Simulation summary

Task: estimate the r2SCAN+U shifted to the HSE06 gap result for K2CoPd2O6 in C2/m.
Answer: computed absorption threshold measured from the band-gap energy 0.17 eV, direct absorption onset at α = 10 μm⁻¹ 2.71 eV, linear absorption coefficient (direct transitions, 589 nm) 0.00 per μm and ideal solar cell efficiency η (thickness L = 0.5 μm, direct absorption) 15.1 %

Task: estimate the r2SCAN+rVV10 result for gamma-GeSe in P63mc.
Answer: ⟨V_Bader⟩(Ge) 17.4 Å3 and ⟨V_Bader⟩(Se) 30.0 Å3

Q: What does r2SCAN+rVV10 give for BaSb in P-6m2?
A: The shear modulus is 16.2 GPa, the Young's modulus is 41.1 GPa, the Poisson ratio (ν) is 0.27, the mass density is 5.03 g cm⁻³, the bulk modulus (K) is 29.4 GPa and the universal anisotropic index is 0.37.

Q: What does r2SCAN+U give for ZnV2O4 in Cm?
A: The bulk/shear modulus ratio is 3.12, the longitudinal speed of sound is 7.30 km/s, the transverse speed of sound is 3.46 km/s, the average acoustic velocity is 3.89 km/s, the Debye temp. is 526 K and the lower limit of lattice thermal conductivity is 1.6 W/(m K).

Q: What does DFT (r2SCAN) give for Cs3Pb4F12 in Im-3m?
A: The F 2p electron count per atom (filled states) is 5.7 and the EF-referenced center of mass of the occupied F 2p partial DOS is -3.33 eV.

Q: What does r2SCAN shifted to the HSE06 gap give for LiY5S8 in I-4?
A: The static index of refraction (electronic only) is 2.61, the high-frequency dielectric constant is 6.79, the refractive index at 589 nm is 2.77, the long-wavelength Δn is 0.029, the 589 nm birefringence is 0.031 and the νd is 12.

Q: What does DFT (r2SCAN) give for La2CrIr3As4 in P-4m2?
A: The La 5d contribution to N(EF) in states per eV per La atom is 0.40, the La 4f contribution to N(EF) in states per eV per La atom is 0.10, the Cr 3d contribution to N(EF) in states per eV per Cr atom is 0.46, the Ir 5d contribution to N(EF) in states per eV per Ir atom is 0.38, the As 4s contribution to N(EF) in states per eV per As atom is 0.035 and the As 4p contribution to N(EF) in states per eV per As atom is 0.22.

Q: What does DFT (r2SCAN) give for BaCa2(AsO4)2 in R-3?
A: The C15 is -6.5 GPa.